Simulation summary

HSE06-D3//r²SCAN+rVV10 run on Zr(OEt)4 adsorbed on hydroxylated α-Al2O3(0001), with 15.3 bridging OH per nm², undissociated, 0.73 molecules/nm² (remark: not checked against measurements; counts from the monomer, though the vapour can be largely dimers) finished: E_ads (negative for stable adsorption) = -2.06 eV
ωB97M-V//r²SCAN+rVV10 run on CO adsorbed on Si(100)-(2×1), with one NH2 and one H on each dimer, and every NH2 on the same side of the row, coverage 0.85 per nm², intact (remark: not checked against measurements; at best metastable, as a reacted form is lower in r2SCAN+rVV10) finished: E_ads (negative for stable adsorption) = -0.15 eV
RPBE-D3//r²SCAN+rVV10 run on H2S on amorphous SiO2 with 4.1 Si-CH3 groups/nm², undissociated, 0.69 molecules/nm² (remark: not checked against measurements; one small patch, and a learned potential made the glass) finished: E_ads (negative for stable adsorption) = -0.40 eV
ωB97M-V//r²SCAN+rVV10 run on HF on chlorinated m-HfO2(-111) with 2.3 on-top and 6.9 bridge-bonded Cl per nm², undissociated, 0.76 molecules/nm² (remark: not checked against measurements; at best metastable, as a reacted form is lower in r2SCAN+rVV10) finished: E_ads (negative for stable adsorption) = -0.34 eV
rev-vdW-DF2//r²SCAN+rVV10 run on SiCl4 adsorbed on Ge(100)-(2×1), with one Cl on each dimer atom, coverage 0.78 per nm², intact (remark: not checked against measurements) finished: E_ads (negative for stable adsorption) = -0.24 eV
optB88-vdW//rev-vdW-DF2 run on adsorbed SiF2(CH3)2 on W(110) (remark: the same calculation in rev-vdW-DF2 missed its lab check) finished: adsorption energy (negative values indicate binding) = -0.53 eV, E_form using CH4, SiH4, HF and H2 gases as references = -2.97 eV
RPBE-D3//r²SCAN+rVV10 run on adsorbed Cl atom on the bare (110) surface of InAs, coverage of 0.64 nm⁻² (remark: the same calculation in r2SCAN+rVV10 missed its lab check; a self-trapped state could be lower; the gap nearly closes, so it's sensitive to the cell and method) finished: E_ads (negative for stable adsorption) = -2.42 eV, adsorption energy relative to ½ Cl2 = -1.12 eV
rev-vdW-DF2 run on SiH2Cl2 on CsCl-type RuSi(110) terminated by both Ru and Si (remark: this method missed its lab check; some starts fell apart, so it may be short-lived) finished: adsorption energy (negative values indicate binding) = -1.69 eV, formation energy taking HCl(g), SiH4(g) and H2(g) as reference states = -3.28 eV
rev-vdW-DF2 run on N adatom on a bare Ti(0001) slab, coverage of 0.84 nm⁻² (remark: the same calculation in r2SCAN+rVV10 missed its lab check; the program warned about an electronic state) finished: E_ads (negative for stable adsorption) = -8.19 eV, adsorption energy relative to ½ N2 = -3.04 eV
rev-vdW-DF2 run on Al(acac)(N(CH3)2)2 on the mixed Al/Sc termination of Al3Sc(111), acac: acetylacetonate (remark: this method missed its lab check) finished: adsorption energy (negative values indicate binding) = -2.03 eV, formation energy (reference states: Al(s), CH4(g), H2O(g), NH3(g), H2(g)) = 4.77 eV
optB88-vdW//rev-vdW-DF2 run on CH3C(CH2)CH3 adsorbed on Mo(321) (remark: the same calculation in rev-vdW-DF2 missed its lab check) finished: adsorption energy (negative values indicate binding) = -1.67 eV, formation energy ΔE_f with respect to gaseous CH4 and H2 = 1.60 eV
r²SCAN+rVV10 run on SiH(NMe2)3 adsorbed on hydroxylated anatase TiO2(001), with 4.7 terminal OH per nm², undissociated, 0.78 molecules/nm² (remark: not checked against measurements; the real surface's reconstruction is left out; at best metastable, as a reacted form is lower in r2SCAN+rVV10) finished: E_ads (negative for stable adsorption) = -1.03 eV
rev-vdW-DF2//r²SCAN+rVV10 run on BF3 adsorbed on hydroxylated bixbyite Y2O3(111), with 3.1 bridging OH per nm², coverage 0.52 per nm², intact (remark: not checked against measurements) finished: E_ads (negative for stable adsorption) = -2.74 eV
optB88-vdW//rev-vdW-DF2 run on cyclo[CH(CH(CH3)2)CH2CH2CH(CH3)CH2CH2] adsorbed on Ru(10-11) (remark: the same calculation in rev-vdW-DF2 missed its lab check) finished: adsorption energy (negative values indicate binding) = -1.39 eV, formation energy ΔE_f with respect to gaseous CH4 and H2 = 4.85 eV
ωB97M-V//r²SCAN+rVV10 run on MoO2Cl2 on clean hexagonal La2O3(0001), undissociated, 0.83 molecules/nm² (remark: not checked against measurements) finished: E_ads (negative for stable adsorption) = -2.52 eV
HSE06-D3//r²SCAN+rVV10 run on NF3 at the β-Si3N4(0001) surface with F and NH densities of 6.0 and 6.0 per nm², undissociated, 0.67 molecules/nm² (remark: not checked against measurements) finished: E_ads (negative for stable adsorption) = -0.17 eV
RPBE//rev-vdW-DF2 run on AlH3(N(CH3)3) adsorbed on Al-terminated θ-CuAl2(001) (remark: the same calculation in rev-vdW-DF2 missed its lab check) finished: adsorption energy (negative values indicate binding) = -1.04 eV, reaction energy to form it from solid aluminum and gaseous CH4, NH3 and H2 = 2.33 eV
vdW-DF2 run on SiH3(NMe2) adsorbed on bare θ-TaN(0001), ending in Ta, undissociated, 1.12 molecules/nm² (remark: the same calculation in r2SCAN+rVV10 missed its lab check; the surface is metastable, as it has a lower form; at best metastable, as a reacted form is lower in r2SCAN+rVV10) finished: E_ads (negative for stable adsorption) = -2.40 eV
r²SCAN+rVV10 run on Al(NMe2)3 adsorbed on bare TiN(100), coverage 0.86 per nm², intact (remark: this method missed its lab check; counts from the monomer, though the vapour can be largely dimers) finished: E_ads (negative for stable adsorption) = -3.20 eV
RPBE//rev-vdW-DF2 run on HCl on Rh(111) with 6.0 preadsorbed N atoms per nm², supercell area of 1.01 nm² (remark: the same calculation in rev-vdW-DF2 missed its lab check on clean surfaces; the layer has a lower arrangement that the search missed) finished: adsorption energy (negative values indicate binding) = 0.03 eV, change in E_ads with respect to the pristine surface (positive = less strongly bound) = -0.13 eV
rev-vdW-DF2 run on MoH2Cp2 adsorbed on Si-terminated Mo5Si3(110) (remark: this method missed its lab check) finished: adsorption energy (negative values indicate binding) = -1.57 eV, E_form (ref. Mo(s), CH4(g), H2(g)) = 10.22 eV
r²SCAN+rVV10//rev-vdW-DF2 run on Si-terminated C49-TiSi2(021) slab (cell edges a < c < b) with adsorbed CH3NCH2 (remark: the same calculation in rev-vdW-DF2 missed its lab check) finished: adsorption energy (negative values indicate binding) = -1.88 eV, formation energy taking CH4(g), NH3(g) and H2(g) as reference states = 1.61 eV
RPBE//rev-vdW-DF2 run on HI adsorbed on the Si-terminated HfSi(210) surface (b < c < a) (remark: the same calculation in rev-vdW-DF2 missed its lab check) finished: adsorption energy (negative values indicate binding) = -0.27 eV
optB88-vdW//rev-vdW-DF2 run on Al(iPr2AMD)I2 adsorbed on CoAl(110) with mixed Al–Co termination, iPr-amd: N,N'-diisopropylacetamidinate (remark: the same calculation in rev-vdW-DF2 missed its lab check; an adsorbate has partly split) finished: adsorption energy (negative values indicate binding) = -3.50 eV, formation energy (reference states: Al(s), CH4(g), NH3(g), HI(g), H2(g)) = -0.61 eV
r²SCAN+rVV10//rev-vdW-DF2 run on NO on Ir(111) with 9.7 preadsorbed O atoms per nm², supercell area of 1.03 nm² (remark: the same calculation in rev-vdW-DF2 missed its lab check on clean surfaces; the layer rearranges into a higher form than its reference, and a lower one may exist; the search may have missed a lower arrangement of the layer) finished: adsorption energy (negative values indicate binding) = -1.50 eV, change in E_ads with respect to the pristine surface (positive = less strongly bound) = 0.76 eV
RPBE-D3//r²SCAN+rVV10 run on PH3/graphene (freestanding), undissociated, 0.77 molecules/nm² (remark: not checked against measurements) finished: E_ads (negative for stable adsorption) = -0.19 eV
RPA@PBEsol//r²SCAN+rVV10 run on SiH4 adsorbed on Si0.5Ge0.5(100) with OH on the Si and H on the Ge of each dimer, on alternate sides of the row, undissociated, 0.82 molecules/nm² (remark: not checked against measurements; one random arrangement of the alloy) finished: E_ads (negative for stable adsorption) = -0.22 eV
RPBE//rev-vdW-DF2 run on SiCl3N(C(CH3)(NCH(CH3)2))(CH(CH3)2) adsorbed on Co/Si-terminated CoSi(100) (remark: the same calculation in rev-vdW-DF2 missed its lab check; a lower, chelated state may have been missed) finished: adsorption energy (negative values indicate binding) = 0.98 eV, formation energy with respect to gaseous CH4, NH3, SiH4, HCl and H2 = 7.11 eV
RPBE//rev-vdW-DF2 run on SiBr3N(CH3)2 adsorbed on Si-terminated TiSi(210) (axes b < c < a) (remark: the same calculation in rev-vdW-DF2 missed its lab check) finished: adsorption energy (negative values indicate binding) = 0.22 eV, formation energy with respect to gaseous CH4, NH3, SiH4, HBr and H2 = 0.15 eV
rev-vdW-DF2//r²SCAN+rVV10 run on ZrCl4 on fluorinated wurtzite ZnO(10-10) with 11.9 F/nm², undissociated, 0.75 molecules/nm² (remark: not checked against measurements; the surface is metastable, as it has a lower form; at best metastable, as a reacted form is lower in r2SCAN+rVV10; a bond of the surface opens) finished: E_ads (negative for stable adsorption) = -1.48 eV